Simulation summary

ThRhGa (space group P-62m)
functional: r²SCAN
magnetic moment per atom: 0.0 Bohr magnetons per atom